First-principles data

NiPtZnTa (I-4m2, tetragonal); PBEsol; elastic constant C13 191.4 GPa; elastic constant C33 304.8 GPa; elastic constant C44 77.07 GPa; Drude plasma energy (mean over directions) 3.658 eV; Drude plasma energy (in the basal plane) 4.291 eV; Drude plasma energy (along c) 1.820 eV
Ti2NbC2N (P3m1, trigonal); vdW-DF3-opt2; formation energy -1.17 eV per atom
ordered MgGe2S1.5Se1.5 (Cm, monoclinic); LDA (remark: doubtful: it includes the strain energy of another functional's geometry); formation energy -0.63 eV per atom
Ir2CoScB2 (Cccm, orthorhombic), +2% biaxial strain in the (010) plane, other dimensions held; PBEsol (remark: without LO-TO splitting); highest zone-center phonon frequency 759 cm⁻¹
LaFBr2 (P63/mmc, hexagonal), +1.5% uniaxial strain along [11-20], other dimensions held; HSE06+D3; theoretical band gap 5.12 eV
LaO2 (Amm2, orthorhombic); optB88-vdW; energy relative to the Immm structure -18.73 meV/atom
HgZn5O6 (C2/m, monoclinic); LDA; volume 10.3 Å³ per atom
RhIr2 (Immm, orthorhombic); r2SCAN (remark: without LO-TO splitting); highest zone-center phonon frequency 189 cm⁻¹
AgCuMg2Ba2 (Imma, orthorhombic); PBEsol; bulk modulus 22 GPa
TaNbCo10 (C2/m); PBEsol+DMFT; largest lasting moment of a d shell in the paramagnet 0.565 μB; largest instantaneous moment of a d shell 1.734 μB; mass enhancement of the quasiparticles 1.839
Ti3MoC2Si2 (Pmm2, orthorhombic); r2SCAN; density 4.912 g/cm³; mean distance to the nearest neighbour 2.256 Å; lattice constant a 2.982 Å; lattice constant b 5.607 Å; lattice constant c 6.465 Å; mean distance from the Mo site to its 2 nearest neighbours 2.164 Å
NiAs-type titanium monoarsenide; HSE12s; density of states within about 0.2 eV of the Fermi level 0.582 states/eV per atom; mean Fermi velocity 3.180 10⁵ m/s